Computed values

Compound & Case & Method & Remark & Result \\
\hline
amorphous zirconium-oxygen (33.3 at.% Zr and 66.7 at.% O) & Cd on the Zr site, site average & HSE06 & this method missed its lab check; a learned potential made the glass; only 1 of 6 sites gave a value & unrelaxed charge transition level from E_VBM, -1 → 0 in the -1 geometry 0.08 eV; vertical trap depth below the conduction band edge for q = -1 → 0 5.20 eV \\
amorphous Nb63Al37 oxide & - & r2SCAN with HSE06's shift & a learned potential made the glass & computed Tauc gap energy ET 4.205 eV; n (λ = 633 nm) 2.049 \\